Computed values

PBEsol predicts that In2Al3N4Sb (space group Imm2) has a density of states within about 0.2 eV of the Fermi level of 0.145 states/eV per atom.

HSE06 predicts that Al2 Bi2 Se5 (space group P-3m1) has a density of states within about 0.2 eV of the Fermi level of 0.254 states/eV per atom.